First-principles data

1. orthorhombic Au$_8$Ag$_3$Al$_2$ (space group Cmmm): r2SCAN meta-GGA ΔH$_f$ -0.1 eV/atom